According to DFT (PBEsol), AlCu in P4/mmm (+1.5% biaxial strain in the (001) plane) has a lattice parameter a of 2.860 angstrom, a lattice constant c of 3.224 angstrom, a crystal density of 5.699 g cm⁻³, a ⟨dNN⟩ of 2.586 angstrom, a shortest center-to-vertex distance in the Cu coordination polyhedron of 2.586 angstrom and a maximum first-shell Cu–neighbour separation r_max of 2.860 angstrom. As measured, unstrained AlCu (η, C2/m) has a density of 5.31 g/cm³.